Computed values

r2SCAN+SOC run on Mo2V (I4/mmm), point defect H_i⁰, in the molybdenum-rich limit, using a cell of 27 atoms (remark: doubtful: it includes the strain energy of another functional's geometry) finished: formation energy = 0.12 eV
r2SCAN meta-GGA run on Ni5Co4Mn3 (Amm2), point defect Mn_Co⁰ (next to 2 Co, 4 Mn and 6 Ni), vs. pure elements, 24 atoms/cell (remark: doubtful) finished: formation energy = -0.11 eV
GGA-PBEsol run on LaBrI2 (P21/m), neutral La vacancy, 32-atom cell, from the pure elements (remark: doubtful) finished: formation energy = 8.76 eV
r2SCAN+SOC run on SnPdZr (P63/mmc), point defect Pd_Sn⁰, vs. pure elements, 36 atoms/cell finished: formation energy = -0.21 eV
mBEEF run on MgHfAl2 (P4/mmm), neutral Mg vacancy, 32-atom cell, from the pure elements (remark: doubtful: it includes the strain energy of another functional's geometry) finished: formation energy = 1.30 eV
PET-OMat-S+D3(BJ) (machine-learned potential) run on ordered Hf0.2Ti0.8S2 (P-3m1), point defect v_Ti⁰ (site 1 of 2), vs. pure elements, 45 atoms/cell finished: formation energy = 5.70 eV
HSE06 hybrid DFT run on AlGa2As2Sb (Pm), point defect v_Al⁰ (next to 3 As and 1 Sb), vs. pure elements, 24 atoms/cell (remark: doubtful: it includes the strain energy of another functional's geometry) finished: formation energy = 3.95 eV
WC run on GaNi2S3 (Cc), point defect S_Ni⁰ (site 1 of 2), vs. pure elements, 36 atoms/cell (remark: doubtful: it includes the strain energy of another functional's geometry) finished: formation energy = 1.38 eV
SevenNet-l3i5 (machine-learned potential) run on ordered Ge0.75Si0.25 (P3), point defect v_Si⁰ (site 1 of 3), in the germanium-rich limit, using a cell of 72 atoms finished: formation energy = 1.81 eV
TPSS run on Ga6PAs4Sb (Pmm2), point defect Sb_Ga⁰ (site 3 of 6), vs. pure elements, 24 atoms/cell (remark: doubtful: it includes the strain energy of another functional's geometry) finished: formation energy = 2.38 eV
r2SCAN meta-GGA run on BiZnSrSb (C2/m), point defect Sb_Bi⁰, vs. pure elements, 32 atoms/cell finished: formation energy = -0.16 eV
GGA-PBEsol run on Zn5CuIr2 (I4/mmm), point defect v_Zn⁰ (next to 4 Ir and 8 Zn), vs. pure elements, 32 atoms/cell finished: formation energy = 1.03 eV
SOGGA11 run on LaRuRhAs2 (I-4m2), neutral H interstitial, 25-atom cell, from the pure elements (remark: doubtful: it includes the strain energy of another functional's geometry) finished: formation energy = 0.51 eV
GGA-PBEsol run on ordered MoAs0.75P0.25 (Pm), point defect As_i⁰, vs. pure elements, 32 atoms/cell finished: formation energy = 3.76 eV
HSE06 hybrid DFT run on ordered Sn0.125Ge0.25Si0.625 (P-42m), point defect Sn_i⁰, vs. pure elements, 32 atoms/cell (remark: doubtful: it includes the strain energy of another functional's geometry) finished: formation energy = 4.71 eV
GGA-PBEsol run on AgPt3 (P-6m2), point defect N_i⁰, in the platinum-rich limit, using a cell of 36 atoms finished: formation energy = 2.72 eV
r2SCAN meta-GGA run on ordered In0.25Ga0.75As0.375Sb0.625 (Fmm2), point defect Sb_i⁰, vs. pure elements, 32 atoms/cell finished: formation energy = 3.50 eV
GGA-PBEsol run on Mg2Sr3 (P4/mmm), point defect v_Sr⁰ (site 1 of 4), in the magnesium-rich limit, using a cell of 40 atoms (remark: doubtful) finished: formation energy = 1.43 eV
GGA-PBEsol run on SnPt3La2 (P63/mmc), point defect v_Pt⁰ (next to 3 Pt), vs. pure elements, 36 atoms/cell finished: formation energy = 1.38 eV
WC run on PtAu3 (C2/m), neutral Au vacancy (site 2 of 3), 32-atom cell, Pt-rich (remark: doubtful: it includes the strain energy of another functional's geometry) finished: formation energy = 1.61 eV
BEEF-vdW run on CoIn6 (P4/mmm), neutral In vacancy (site 2 of 3), 28-atom cell, In-rich (remark: doubtful: it includes the strain energy of another functional's geometry) finished: formation energy = -0.08 eV
r2SCAN+rVV10 run on NiCo2ScC (P4/mmm), point defect C_Ni⁰, vs. pure elements, 30 atoms/cell finished: formation energy = 1.31 eV
PET-MAD-S 1.6 (machine-learned potential) run on Sn3GaPt2Ca2 (Cm), point defect Ga_Pt⁰ (next to 3 Ca, 2 Ga and 4 Sn), vs. pure elements, 32 atoms/cell finished: formation energy = 1.90 eV
DFT-LDA run on Sc4AsSb3 (Cmmm), neutral H interstitial, 32-atom cell, from the pure elements (remark: doubtful: it includes the strain energy of another functional's geometry) finished: formation energy = 0.47 eV
HSE06 hybrid DFT run on Sn3Br2I4 (P-3m1), point defect v_I⁰ (site 2 of 2), vs. pure elements, 36 atoms/cell (remark: doubtful: it includes the strain energy of another functional's geometry) finished: formation energy = 2.24 eV
HSE06 hybrid DFT run on AlInCaF6 (P312), point defect Cu_i⁰, vs. pure elements, 27 atoms/cell finished: formation energy = 2.69 eV
r2SCAN meta-GGA run on ordered AlP0.5As0.5 (P3m1), point defect v_As⁰ (site 4 of 4), vs. pure elements, 64 atoms/cell finished: formation energy = 4.42 eV
r2SCAN-L run on RbHgTlCl6 (P312), neutral Tl interstitial, 27-atom cell, from the pure elements (remark: doubtful: it includes the strain energy of another functional's geometry) finished: formation energy = -0.62 eV
r2SCAN-L run on Ti2NbSn (Ama2), neutral Sn-on-Ti antisite (site 2 of 2), 32-atom cell, from the pure elements (remark: doubtful: it includes the strain energy of another functional's geometry) finished: formation energy = 0.72 eV
rMS-RPBEl run on ordered InAs0.75Sb0.25 (I-42m), point defect v_Sb⁰, vs. pure elements, 32 atoms/cell (remark: doubtful: it includes the strain energy of another functional's geometry) finished: formation energy = 2.19 eV
HSE06 hybrid DFT run on ordered Cd0.25Zn0.75Te (R3m), point defect Cu_i⁰, vs. pure elements, 32 atoms/cell (remark: doubtful: it includes the strain energy of another functional's geometry) finished: formation energy = 2.19 eV
r2SCAN meta-GGA run on CuPt3Ca2As4 (P-4m2), point defect Cu_As⁰ (site 1 of 3), vs. pure elements, 30 atoms/cell finished: formation energy = 0.50 eV